## TiMn2N [P4/mmm, no. 123]
r²SCAN+rVV10 results
heat of formation: -0.96 eV atom⁻¹

## SrMgSiS4 [Ama2, no. 40]
PBE results
heat of formation: -1.37 eV atom⁻¹

## AlSbTe [Cc]
r²SCANh results
heat of formation: -0.33 eV atom⁻¹

## antiperovskite Sr3PbO [Pm-3m, no. 221]
r2SCAN results
heat of formation: -1.67 eV atom⁻¹

## TiMoNi2B2 [P2_1/m, no. 11]
r2SCAN results
heat of formation: -0.58 eV atom⁻¹

## LaNi2Ga2 [I4/mmm]
r2SCAN results
heat of formation: -0.55 eV atom⁻¹

## BaB2O2F4 [C2, no. 5]
HSE06 results
heat of formation: -3.20 eV atom⁻¹

## NiMn2TiO6 [R3, no. 146]
r²SCAN+rVV10 results
heat of formation: -2.27 eV atom⁻¹

## V6GaSn [F4132]
PBE results
heat of formation: -0.12 eV atom⁻¹

## TiVSb [P6_3/mmc, no. 194], non-spin-polarized
r2SCAN results
heat of formation: -0.14 eV atom⁻¹

## Ba2AuBi [Fm-3m, no. 225], non-spin-polarized
r²SCAN+rVV10 results
heat of formation: -1.03 eV atom⁻¹

## Co4H [P6_3/mmc, no. 194]
r2SCAN results
heat of formation: 0.06 eV atom⁻¹

## LaAuGe [P-6m2, no. 187], non-spin-polarized
r2SCAN results
heat of formation: -0.95 eV atom⁻¹

## CoSi2O5 [Cccm, no. 66]
r²SCAN+U results
heat of formation: -2.59 eV atom⁻¹

## U3Co2Ge7 [Cmmm, no. 65]
r2SCAN results
heat of formation: -0.40 eV atom⁻¹

## TiTcS2Br2 [P-1]
r²SCAN+rVV10 results
heat of formation: -1.09 eV atom⁻¹

## MgBeSe2 [I-42d, no. 122]
HSE06 results
heat of formation: -1.13 eV atom⁻¹

## NaLiCrO4 [Cmcm, no. 63]
PBE results
heat of formation: -2.00 eV atom⁻¹

## Hf2Ni6Be11 [R-3m, no. 166]
r2SCAN results
heat of formation: -0.35 eV atom⁻¹

## Mn5WO12 [Cmmm, no. 65]
r2SCAN results
heat of formation: -2.08 eV atom⁻¹

## OsSi4As3P [P1, no. 1]
r2SCAN results
heat of formation: -0.24 eV atom⁻¹

## Ho2NiPt7 [Pmm2]
r2SCAN results
heat of formation: -0.87 eV atom⁻¹

## LiGaSi2N4 [Cc, no. 9]
HSE06 results
heat of formation: -0.97 eV atom⁻¹

## NbPtGe [Pnma, no. 62]
PBE results
heat of formation: -0.54 eV atom⁻¹

## Ru5IrSi4 [P4mm, no. 99], non-spin-polarized
PBE results
heat of formation: -0.45 eV atom⁻¹

## Sc2Pt3Zn [P4/mmm, no. 123]
r2SCAN results
heat of formation: -1.12 eV atom⁻¹

## lithium phosphate monobasic [Fdd2, no. 43]
HSE06 results
heat of formation: -1.87 eV atom⁻¹
expt.: LiH2PO4 (Pna21): formation enthalpy = -1586.6 kJ/mol (298 K)

## CsAu4Sb2 [Cmmm, no. 65]
r²SCAN+rVV10 results
heat of formation: -0.19 eV atom⁻¹

## HfAg2Cd [Fm-3m, no. 225]
r2SCAN results
heat of formation: -0.01 eV atom⁻¹

## Sm3Zn11 [Immm, no. 71]
PBE results
heat of formation: -0.34 eV atom⁻¹

## Li6Mn2O5 [C2, no. 5]
r2SCAN results
heat of formation: -1.94 eV atom⁻¹

## KPt2Te3 [R-3m, no. 166]
r2SCAN results
heat of formation: -0.69 eV atom⁻¹